Calculated properties

| crystal | system | functional | minimum Cl-Al distance between adsorbate Cl and surface Al [Å] | minimum Si-O distance between adsorbate Si and surface O [Å] | largest Si-Cl bond length change upon adsorption [Å] | largest Si-H bond length change upon adsorption [Å] |
|---|---|---|---|---|---|---|
| SiH2Cl2(ads) on bare α-phase Al2O3(1-102) | adsorbed as the whole molecule, 0.82 per square nanometre | r²SCAN+rVV10 | 2.31 | 1.68 | 0.337 | -0.011 |